Calculated properties

Sc6NiTe2 (P31m), Se substituting for Te, 1 in 6 / r²SCAN / density of electronic states g(E) within roughly 0.4 eV on either side of the Fermi level: 0.984 states/eV per atom